[MS2] Ta4CrW3N8 (tantalum chromium tungsten nitride) (P3m1) (remark: doubtful: it includes the strain energy of another functional's geometry): E_mix (ref. TaWN2 and TaCrN2, both P-6m2) = -63.92 meV per atom